[r2SCAN] CaEu2Al6Ge6 (P-31m, #162), (0001) biaxial strain, ε = -1.5%: magnetic moment per atom = 0.92 μ_B/atom
[r2SCAN] Ga2Si2O7 (C2/m, #12), uniaxially strained by -3.6% along [001]: calculated smallest direct gap = 4.420 eV
[rev-vdW-DF2] LuInCl6 (C2/m, #12): energy difference ΔE with respect to the C2/c ordered configuration = 3.312 meV/atom
[HSE06] Pb4GeS2Se3 (R-3m, #166), (11-20) biaxial strain, ε = -0.5%: volume per atom = 26.6 Å³/atom
[r2SCAN] Zr8V (I4/mmm), -1.5% biaxial strain in the (001) plane: unit-cell edge length a = 10.95 Å, cell length c = 3.276 Å, density = 6.606 g/cm^3, avg. NN distance rNN = 2.963 Å, shortest Zr–neighbor distance in the first coordination shell = 2.890 Å, longest Zr bond length in the first coordination shell = 3.397 Å
[HSE06+D3(BJ)] sulfur(VI) oxide (SO3) (P-42_1c, #114), under 4 GPa pressure: calculated band-gap energy = 7.72 eV
[PBEsol+SOC] URhIn (P-62m, #189), (0001) biaxial strain, ε = +1%: magnetic moment per atom = 0.49 μ_B/atom
[r2SCAN+D3(BJ)] C9H10As2 (P2_1, #4): formation enthalpy = 0.13 eV atom⁻¹
[PBEsol] Fe4Ni5 (I4/m, #87), under 15 GPa pressure: mean density of states in a window of roughly ±0.2 eV centred on EF = 1.056 states/eV per atom, spin polarisation of the electronic states near the Fermi level = -35.64 %, largest single-site spin moment (m_max) = 2.440 μB
[r2SCAN] Mg2Zn6S5Se3 (P3m1, #156): formation enthalpy = -1.07 eV atom⁻¹
[MACE-MPA-0 (machine-learned potential)] Ga3InAs4 (P3m1): formation enthalpy = -0.30 eV atom⁻¹
[SevenNet-0 (machine-learned potential)] Mg2Pb3Se3S2 (Imm2, #44), uniaxially strained by +1.5% along [100], zero transverse strain: energy relative to the unstrained structure = 1.514 meV/atom, uniaxial tensile stress (negative in compression) = 1.264 GPa
[PBEsol] AgIn8Bi2 (C2/m, #12), (100) biaxial strain, ε = -2.4%: longest Bi bond length in the first coordination shell = 3.789 Å, relative change in the (100) interplanar spacing = 5.147 %
[PBEsol+DMFT] Y2FeC (Immm, #71), (001) biaxial strain, ε = +1%: largest lasting magnetic moment of any d shell in the paramagnetic regime = 0.742 μB, largest equal-time local magnetic moment of any d shell = 1.906 μB, quasiparticle mass enhancement 1/Z = 1.714
[r2SCAN] Hf6GeAs2 (P3): volume per atom = 19.1 Å³/atom
[PBEsol+DMFT] MnAu2Ag6 (P-1, #2), uniaxially strained by +2% along [100], zero transverse strain: calculated band-gap energy = 0.00 eV